DFT results

| crystal | space group | system | functional | result |
|---|---|---|---|---|
| GeSb$_2$SeTe$_3$ | - | atomically thin sheet, +3% biaxial strain in its plane | GGA-PBEsol | strain energy E$_s$ 12.77 meV/atom; mean in-plane 2D stress (positive = tensile) 2.994 N/m |
| Sr2RuTaO6 | P4/mmm | +0.75% uniaxial strain along [110] | SevenNet-l3i5 (machine-learned potential) | strain energy E$_s$ 0.414 meV/atom; uniaxial normal stress (compression negative) 1.345 GPa |